Simulation summary

| compound | case | theory | remark | length of the longest of 3 scissile O-Y bonds in the transition-state geometry [Å] | ν_imag of the transition state (lower bound) [cm⁻¹] |
|---|---|---|---|---|---|
| hydroxylated bixbyite Y2O3(111), with 3.1 bridging OH per nm² | etch step *Y + *OH + HF(g) + HF(g) → *Y-F + HF(g) + H2O(g) (HF turning OH into H2O, with a second HF as the proton's relay), 1.94 nm² cell | r²SCAN+rVV10 | the saddle covers only a later part of the step; the saddle may be that of another motion | 4.48 | 212 |